Computed values

crystal, system, functional, remark, energy of the O interstitial relative to the lowest-energy O configuration there [eV]
O diffusion along the Rh(111)/N-terminated TiN(111) coincidence interface, "near-coincidence 16:13 cell, rotated through 13.9°, TiN layer under -0.4% and -0.4% in-plane strain", RPBE, "the same calculation in r2SCAN missed its lab check; an idealized interface; metastable, as the host can rebuild around the defect", 0.74
O diffusion along the coincidence-site-lattice interface between Ru(0001) and N-terminated TiN(111), "near-coincidence 16:13 cell, rotated through 13.9°, TiN layer under 0.3% and 0.3% in-plane strain", DFT-r2SCAN, this method missed its lab check; an idealized interface; some host atoms leave their sites in the lowest form, 0.86